At the HSE06 level, RbVBr₃ (10-10) [P6₃/mmc] (19.0 Å thin film) shows an ionization potential (IP) of 4.7 eV.

At the r2SCAN level, MgYPt₂ [P4/mmm] (remark: doubtful: it relaxed to a cell whose proportions differ from the given one's by over 8%) shows a calculated bandgap of 0.0 eV.

According to PET-MAD-S 1.6 (machine-learned potential), Zn₅Te₂SSe₂ [P1] has a bulk modulus B of 56 GPa.

According to HSE06, Sn_Se⁰ (site 1 of 2) in Sn₅GeSe₆ [C2/m] (calculated in a cell of 36 atoms) has a calculated energy separation between the highest filled and lowest empty states of 0.000 eV and a largest local spin magnetic moment μ_spin of 0.000 μ_B.

At the AM05 level, Ge substituting for Nb in TlNbOF4 [C2] (1 in 4) shows a total magnetic moment per cell of 1 μ_B and a largest local spin magnetic moment μ_spin of 0.825 μ_B.

At the r2SCAN level, Mn_Zr (next to 4 Mo and 9 Zr) in Zr₅Mo [P4/mmm] (1 out of 20) shows a N(E) within ~0.4 eV of E_F of 1.247 states/eV per atom, a near-E_F spin polarization of 1.54 %, a total magnetic moment per cell of 1.301 μ_B and a largest local spin magnetic moment μ_spin of 3.757 μ_B.

At the r2SCAN+D4 level, S_Se in MgCdSe₂ [P-4m2] (1 out of 16) shows a calculated largest energy gap near the Fermi level of 2.098 eV and a calculated energy separation between the highest filled and lowest empty states of 2.098 eV.

According to WC, a (110) slab of SnAs (approximately 12 Å thick, with Ge on the outermost Sn sites) has an E_vac − E_F of 4.8 eV.